formula  theory  remark  mean barrier height [eV]  least buckling of a nitride plane [Å]  depth of the electron gas [Å]  subband splitting [eV]
HfN on ten monolayers of aluminum nitride on GaN strained by −2%, with indium in plane 2 of the channel  GGA-PBEsol  planes in order from the GaN  1.44  0.59  3.52  1.07